Calculated properties

compound & space group & theory & result \\
\hline
Li4GeS4 & Pnma & r2SCAN & Bader partial charge averaged over Li sites 0.89 e; Bader partial charge averaged over Ge sites 1.45 e; Bader partial charge averaged over S sites -1.25 e \\
Si2NCl5 & P21/c & r²SCAN+rVV10 & Bader partial charge averaged over Si sites 3.09 e; Bader partial charge averaged over N sites -2.36 e; Bader partial charge averaged over Cl sites -0.76 e \\
Cs₂NpF₈ & I4/mmm & r²SCAN+U & Bader partial charge averaged over Cs sites 0.96 e; Bader partial charge averaged over Np sites 3.21 e; Bader partial charge averaged over F sites -0.64 e \\
Cs8Sb2S & Immm & r²SCAN+rVV10 & Bader partial charge averaged over Cs sites 0.66 e; Bader partial charge averaged over Sb sites -1.88 e; Bader partial charge averaged over S sites -1.51 e \\
Mg₃Ir₂Ga & Fd-3m & r2SCAN & Bader partial charge averaged over Mg sites 1.53 e; Bader partial charge averaged over Ir sites -2.51 e; Bader partial charge averaged over Ga sites 0.43 e \\
C₁₉H₁₄NOPS & P-1 & r²SCAN+rVV10 & Bader partial charge averaged over C sites -0.09 e; Bader partial charge averaged over H sites 0.07 e; Bader partial charge averaged over P sites 3.25 e; Bader partial charge averaged over O sites -1.51 e; Bader partial charge averaged over N sites -1.26 e; Bader partial charge averaged over S sites 0.25 e \\
Ba₃Hf₂TiO₉ & P-3m1 & r2SCAN & Bader partial charge averaged over Ba sites 1.57 e; Bader partial charge averaged over Hf sites 2.67 e; Bader partial charge averaged over Ti sites 2.35 e; Bader partial charge averaged over O sites -1.38 e \\
Y2Mg3In & Fmmm & r2SCAN & Bader partial charge averaged over Y sites 1.20 e; Bader partial charge averaged over In sites -2.59 e \\
Sc₁₀Sb₃Te₃ & P-62m & r2SCAN & Bader partial charge averaged over Sc sites 1.22 e; Bader partial charge averaged over Sb sites -2.19 e; Bader partial charge averaged over Te sites -1.88 e \\
YPd2Cu & I4/mmm & r2SCAN & Bader partial charge averaged over Y sites 1.71 e; Bader partial charge averaged over Pd sites -0.76 e; Bader partial charge averaged over Cu sites -0.19 e \\
Ba₄RhIn & C2/c & r2SCAN & Bader partial charge averaged over Ba sites 0.90 e; Bader partial charge averaged over Rh sites -1.57 e; Bader partial charge averaged over In sites -2.05 e \\
MnFeRhGa & P-4m2 & r2SCAN & Bader partial charge averaged over Mn sites 0.65 e; Bader partial charge averaged over Fe sites 0.13 e; Bader partial charge averaged over Rh sites -0.98 e; Bader partial charge averaged over Ga sites 0.20 e \\